SiGe (space group F-43m) doped with 7.3×10²⁰ cm⁻³ Tl occupying 3.12% of the Si sublattice, ordered alloy, periodic dopants in charge state q = 0, undoped lattice parameters from r2SCAN, w/o SOC by r²SCAN (remark: the same calculation in HSE06 missed its lab check) -> calculated doped-minus-undoped band gap difference using the host-like band edges -0.154 eV
hexagonal Zr₅AgPb₃ (space group P6₃/mcm, #193), r²SCAN geometry by HSE06 + Boltzmann transport with a constant mean free path (remark: not checked against measurements) -> orbital contribution to the transverse MR ratio (3-axis avg., B·λ = 100 T·nm) 4.7 %, orbital contribution to the transverse MR ratio (3-axis avg., B·λ = 1000 T·nm) 95 %, three-axis-averaged longitudinal orbital magnetoresistance at Bλ = 100 T·nm 2.6 %, three-axis-averaged longitudinal orbital magnetoresistance at Bλ = 1000 T·nm 38 %
Ge occupying a single Si vacancy 1.4 Å below the MnP-type RhSi(011) surface with Si termination, unit cell with b < a < c by rev-vdW-DF2 (remark: this method missed its lab check on pure metals) -> formation energy of substitutional Ge on the Si site (referenced to the elemental solids) 0.59 eV, seg. energy (ref. like site at depth 4.2 Å, negative favors this site) -0.04 eV
the gas-phase dissociative electron attachment e⁻ + WF(OH) → WF + OH⁻ by CCSD(T)//ωB97X-D3(BJ) (remark: not checked against measurements; a ground state's spin is unsure) -> thermochemical threshold at 0 K 3.64 eV
tetragonal (P4mm) BaTiO₃(001) sandwiched between SrO-terminated SrRuO₃(001) electrodes under short-circuit conditions, 21 cation planes thick, ending in TiO2, cubic perovskite SrRuO3 strained to fit the film, abrupt single-domain model, planes counted from the interface that the polarization points away from by r²SCAN+rVV10 (remark: not checked against measurements) -> Bader charge averaged over the cations in cation plane 7 2.30 e, Bader charge averaged over the cations in cation plane 8 1.56 e, Bader charge averaged over the cations in cation plane 9 2.30 e, Bader charge averaged over the cations in cation plane 10 1.56 e, Bader charge averaged over the cations in cation plane 11 2.30 e, Bader charge averaged over the cations in cation plane 12 1.56 e
fcc Ir(111) / ≈5 Å melt-quenched a-TaN / fcc Ir(111), mean of 3 small samples, listed from the bottom up, close-packed rows parallel, the two leads twinned by r²SCAN + Landauer transport (remark: this method missed its lab check on sharp joins of pure metals; a learned potential made the glass) -> resistance-area product 4.58 fΩ m²
Cr diffusion within the Σ5 symmetric tilt grain boundary with (310) boundary plane and [001] tilt axis in fcc Au by r²SCAN (remark: this method missed its lab check; may depend on the cell's width; metastable, as the host can rebuild around the defect) -> interstitial or interstitialcy Cr defect energy, with the most stable Cr state there as zero 0.67 eV
initially bare Ag(100), after adsorbing 9.0 Br per nm², reaction 1/2 Br2(g) → Br(surface), 1.33 nm² cell by rev-vdW-DF2//r²SCAN+rVV10 (remark: r2SCAN+rVV10 missed its lab check; a rebuilt layer, which a real surface needn't reach) -> average ΔE of reaction over the coverage range from zero to the present coverage -1.31 eV, average reaction energy from 6.0 per nm² to this coverage -0.54 eV